## Ag-decorated Σ5 (310)[001] symmetric tilt grain boundary in bcc W, number of solute atoms per unit GB area = 1.26 nm⁻²
DFT-PBEsol results
remark: the same calculation in r2SCAN missed its lab check
segregation energy from its most stable site in bulk W (negative if bound) (most stable site): -0.84 eV